Computed values

Calculations on Re migration by the vacancy mechanism in MoN [Pnma] (on Mo's site, paired with a vacancy of Mo, axes b < c < a) with DFT (r2SCAN) yield a Bader charge on Re at the saddle point of 1.48 e, a μ(Re) at the transition state of 0.01 Bohr magnetons, a saddle-point relaxation volume of -2.0 Å³, a minimum Re-N distance at the transition state of 2.10 Å and a minimum Re-Mo distance at the transition state of 2.60 Å.
With DFT (r2SCAN), we obtain for diffusion of interstitial rhenium in cubic trinickel silicide [Pm-3m] a Bader charge of Re in the lowest-energy configuration of 0.06 e, a Re magnetic moment in the lowest-energy configuration of 0.55 Bohr magnetons, a relaxation volume in the lowest-energy state of 24.4 Å³, a minimum Re-Ni distance in the ground state of 2.52 Å and a minimum Re-Si distance in the ground state of 2.57 Å.
With DFT (r2SCAN), we obtain for Re migration by the vacancy mechanism in NiAl [Pm-3m] (on Al's site, paired with a vacancy of Al) a Bader charge on Re at the saddle point of -2.64 e, a μ(Re) at the transition state of 0 Bohr magnetons, a saddle-point relaxation volume of 2.6 Å³, a minimum Re-Al distance at the transition state of 2.43 Å and a minimum Re-Ni distance at the transition state of 2.45 Å.
With DFT (r2SCAN), we obtain for rhenium substituting for aluminum in cubic ScAl [Pm-3m] a net Bader charge of rhenium of -2.49 e, a Re site moment, m(Re) of 0 Bohr magnetons, a defect relaxation volume of -5.6 Å³, a shortest rhenium-scandium distance of 2.86 Å and a shortest rhenium-aluminum distance of 3.32 Å.
With DFT (r2SCAN), we obtain for diffusion of interstitial rhenium in hexagonal tantalum disilicide [P6222] a Bader charge of Re in the lowest-energy configuration of -2.53 e, a Re magnetic moment in the lowest-energy configuration of 0 Bohr magnetons, a relaxation volume in the lowest-energy state of 25.0 Å³, a minimum Re-Si distance in the ground state of 2.24 Å and a minimum Re-Ta distance in the ground state of 2.72 Å.
With DFT (r2SCAN), we obtain for an added Re atom in cubic titanium carbide [Fm-3m] (occupying a Ti site after displacing its Ti atom) a net Bader charge of rhenium of 1.13 e, a Re site moment, m(Re) of 0 Bohr magnetons, a defect relaxation volume of 24.3 Å³, a shortest rhenium-carbon distance of 1.94 Å and a shortest rhenium-titanium distance of 2.35 Å.